First-principles data

[DFT-HSE06] Cd3HgSe2Te2 in Amm2, In substituting for Cd (site 1 of 2), 8.33% In: calculated largest energy gap near the Fermi level = 0.598 eV, calculated energy separation between the highest filled and lowest empty states = 0.000 eV
[SCAN+rVV10] Ca2BiF in P4/nmm (remark: doubtful: it includes the strain energy of another functional's geometry): ΔE_f = -2.18 eV atom⁻¹
[DFT-PBEsol] Co2PdAl3 in P4/mmm, (110) surface, 5.9 Å film: magnetization M = 0.17 μB/atom
[DFT-PBEsol] CaIr2In2 in Fmmm: V/N = 21.2 A^3/atom